Computed values

Compound	Space group	System	Method	(110) out-of-plane strain [%]
MnZn3Te4	P-42m	-1.6% biaxial strain in the (110) plane	HSE06	1.308